Simulation summary

crystal, space group, case, method, volume [Å³/atom]
ScNaSe2, R-3m, -, LAK, 23.5
AlCuIrTa, F-43m, -, r2SCAN meta-GGA, 14.6
Y3B2, R-3m, -, HSE06+D3(BJ), 22.0
HgCdZn2S3Se, Amm2, "biaxial ε∥ = +1.5%, (100) plane", PET-OMat-S (machine-learned potential), 24.5